Task: estimate the r²SCAN result for Sb substituting for Te in a sheet of WTe2 (1 in 24).
Answer: lattice constant a 3.557 Å, height between the outermost atoms 3.724 Å, mean distance from the doped site to its 3 nearest neighbours 2.769 Å and change in area per atom -0.225 %

Task: estimate the optB88-vdW result for the (11-20) facet of Hf3NbAl2C2 (P3m1) (8.0 Å thick).
Answer: density of states within about 0.2 eV of the Fermi level 0.621 states/eV per atom